## FeSbO2F2 (C2/c)
r²SCAN+U fit to orders, Monte Carlo results
Néel temperature from energy mapping: 170 K